1. (100) zirconia surface (P4₂/nmc), 10.7 Å thick film: DFT-LDA ionization potential 5.95 eV